Calculated properties

MgZnO2 (Pmc21) with Hf on 6.25% of the Zn sites (1.3×10²¹ cm⁻³), ordered alloy, periodic array of neutral dopants, at the undoped r2SCAN lattice, no spin-orbit coupling by DFT-r2SCAN (remark: not checked against measurements) => centre of the Hf d level in the conduction band measured from the top of the valence band 6.18 eV, Hf d-band minimum in the conduction band (relative to E_V) 5.69 eV, top of the Hf d states in the conduction band, measured from the valence band maximum 6.95 eV, proportion of states occupied in the conduction-band Hf d level 0.0 %, Hf contribution to the Hf d-derived level in the conduction band 46 %